Formula; Space group; Functional; Result
α-BaO₈P₂Zr; -; r²SCAN; bulk modulus 61 GPa
tetragonal Rh₂TiZn; P4/mmm, tetragonal; r²SCAN; "reflectance at 450 nm 62 %; reflectance at 550 nm 56 %; reflectance at 633 nm 55 %; reflectance at 650 nm 55 %"